First-principles data

HfTiCu<sub>2</sub>Sn<sub>4</sub> (space group P4mm, #99); r2SCAN; V<sub>zz</sub>(Hf): -5.64 ×10²¹ V/m²; hafnium electric field gradient (EFG) asymmetry parameter: 0.00; absolute value of eQV_zz/h at the hafnium nucleus: 460 MHz; position of the highest-frequency peak in the hafnium NQR spectrum: 98.5 MHz; V<sub>zz</sub>(Ti): -1.82 ×10²¹ V/m²; titanium electric field gradient (EFG) asymmetry parameter: 0.00
Nb4ZnSi (space group P4/mcc); r2SCAN; shear modulus: 107 GPa; Young's modulus: 269 GPa; transverse contraction ratio: 0.26; crystallographic density D<sub>x</sub>: 7.80 g/cm³; bulk modulus of elasticity: 185 GPa; universal elastic anisotropy (A<sub>U</sub>): 0.14